Calculated properties

HSE06 hybrid DFT run on AlN (aluminum nitride), oxygen-on-nitrogen substitution paired with a zirconium-on-aluminum substitution, charge -1, spin 1/2, about Cs symmetry, nucleus: N with 4 Al at 1.89 to 1.92 Å, 3.51 Å from the atom with the most spin, mean of 2 alike finished: principal ¹⁴N hyperfine value (smallest in size) = 8.16 MHz, principal ¹⁴N hyperfine value (middle in size) = 8.21 MHz, principal ¹⁴N hyperfine value (largest in size) = 10.3 MHz, core-polarization part of the isotropic ¹⁴N hyperfine coupling = -0.46 MHz
HSE06 hybrid DFT run on GaN (gallium(III) nitride), arsenic-on-nitrogen substitution paired with a cadmium-on-gallium substitution, charge 0, spin 1/2, about Cs symmetry, nucleus: N with 3 Ga at 1.90 to 1.92 Å and 1 Cd at 2.12 Å, 3.47 Å from the atom with the most spin, mean of 3 alike finished: principal ¹⁴N hyperfine value (smallest in size) = 1.68 MHz, principal ¹⁴N hyperfine value (middle in size) = 1.74 MHz, principal ¹⁴N hyperfine value (largest in size) = 12.8 MHz, core-polarization part of the isotropic ¹⁴N hyperfine coupling = -3.67 MHz
HSE06 hybrid DFT run on h-boron nitride, aluminum-on-boron substitution paired with a silicon-on-boron substitution, at the measured lattice, charge 0, spin 1/2, about C1 symmetry, nucleus: N with 3 B at 1.44 to 1.45 Å, 3.76 Å from the atom with the most spin finished: principal ¹⁴N hyperfine value (smallest in size) = 2.10 MHz, principal ¹⁴N hyperfine value (middle in size) = 2.17 MHz, principal ¹⁴N hyperfine value (largest in size) = 3.68 MHz, core-polarization part of the isotropic ¹⁴N hyperfine coupling = -0.34 MHz